First-principles data

- CuScSiTe4 [I-4]: PBEsol E<sub>form</sub> -0.31 eV/atom
- KPbTlBr<sub>6</sub> (potassium lead thallium bromide) [P312, trigonal]: LDA average electron effective mass 0.85 m_0
- Zn<sub>2</sub>Cd<sub>3</sub>Se<sub>2</sub>Te<sub>3</sub> [R3m, rhombohedral]: AM05 E<sub>form</sub> -0.41 eV/atom
- GaAlN2 [Pmmn], -3% biaxial strain in the (100) plane: PET-OMat-S+D3(BJ) (machine-learned potential) strain energy per atom 31.61 meV per atom, average of the two in-plane principal stresses (tension taken as positive) -19.48 GPa